formula	functional	remark	upper bound on log10(k∞/s⁻¹) at 200 °C	upper bound on log10(k∞/s⁻¹) at 300 °C	upper bound on log10(k∞/s⁻¹) at 400 °C
the gas-phase reaction NbCl4(OMe) → NbCl4 + OMe	a collision-limit estimate on PBE0-D3(BJ)	not checked against measurements	-14.6	-8.8	-4.7
the gas-phase reaction SbMe2Ph → SbMe2 + Ph	a collision-limit estimate on ωB97M-V//PBE0-D3(BJ)	not checked against measurements	-12.9	-7.3	-3.4
the gas-phase reaction SnMe3Br → SnMe2Br + Me	a collision-limit estimate on PBE0-D3(BJ)	not checked against measurements	-12.1	-6.7	-2.9
the gas-phase reaction P(NEtMe)3 → P(NEtMe)2 + NEtMe	a collision-limit estimate on ωB97M(2)//PBE0-D3(BJ)	not checked against measurements	-11.2	-5.6	-1.6